Computed values

We ran B2GP-PLYP-D3(BJ)//ωB97X-D3(BJ) on the gas-phase dissociative ionization e⁻ + GeH3(NCO) → GeH2(NCO)⁺ + H + 2 e⁻ (remark: not checked against measurements) and found that its thermodynamic energy threshold E_thr at 0 K is 11.21 eV.
We ran r²SCAN on C54 TiSi2(001) with one adsorbed H atom per cell (157 Å² surface cell, with a the shortest axis and c the longest) (remark: the bare face reconstructs in this cell) and found that its mean Si-H nearest-neighbour distance for bonds between added atoms and the substrate is 1.64 Å and its mean Ti-H nearest-neighbour distance for bonds between added atoms and the substrate is 2.01 Å.
We ran r²SCAN on Nb on Si's site in 4H-SiC (space group P63mc) (on the quasi-cubic site of Si, net spin 0 μB at charge +1 and 1 μB at charge 0) (remark: such values missed their lab check) and found that its relaxation energy in charge state +1, from the equilibrium geometry of charge state 0 is 0.35 eV, its SHR in charge state +1, from the geometry of charge state 0 is 6.7, its 1D effective phonon energy ħΩ, charge +1, +1/0 CCD is 43 meV, its relaxation energy in charge state 0, from the equilibrium geometry of charge state +1 is 0.32 eV, its SHR in charge state 0, from the geometry of charge state +1 is 6.4 and its 1D effective phonon energy ħΩ, charge 0, +1/0 CCD is 40 meV.
We ran r²SCAN+rVV10//rev-vdW-DF2 on the reaction RuCp2(g) + CH3OH(g) → Ru(s) + 2 CpH(g) + HCHO(g) (remark: this method missed its lab check, putting depositions too far uphill) and found that its reaction energy (electronic) is 1.49 eV, its free energy of reaction, ΔGr, at 200 °C and a partial pressure of 1 bar for each gas is 0.45 eV, its free energy of reaction, ΔGr, at 300 °C and a partial pressure of 1 bar for each gas is 0.27 eV and its free energy of reaction, ΔGr, at 400 °C and a partial pressure of 1 bar for each gas is 0.09 eV.